Simulation summary

1. YBO2Se (Cmc21), (100) surface, 8.4 Å film: LDA (remark: doubtful: it includes the strain energy of another functional's geometry) surface energy per unit area 0.5 J m⁻²
2. (110) AuPtFe2 surface (P4/mmm), film thickness 3.8 Å: rMS-RPBEl vacuum work function 4.7 eV
3. ScHf5C6 (C2/m): PBEsol bulk modulus K 233 GPa
4. (110) Ni2Co3Si5 surface (P4/mmm), film thickness 7.9 Å: HISS (remark: doubtful: it includes the strain energy of another functional's geometry) surface energy per unit area 0.9 J m⁻²
5. CuCoRuTi3 (P4mm), substitutional vanadium on the Ti site (next to 4 Co, 4 Ru and 6 Ti), 1/12 substitution: PBEsol cell parameter a 2.996 Å, length of lattice vector c 9.026 Å, average distance from the dopant site to its 14 nearest neighbors 2.743 Å, relative change in mean atomic volume -0.626 %
6. TiGaAl (I41/amd), (001) surface, 12.0 Å film: r2SCAN+SOC electronic density of states near the Fermi level (within about 0.2 eV) 0.442 states/eV per atom
7. Pt6Y2P (R-3m): HSE06 (remark: doubtful: it includes the strain energy of another functional's geometry) formation enthalpy -1.2 eV atom⁻¹
8. Ca2AgCu3P4 (P-4m2): LDA (remark: doubtful) 589 nm extinction coefficient 2.176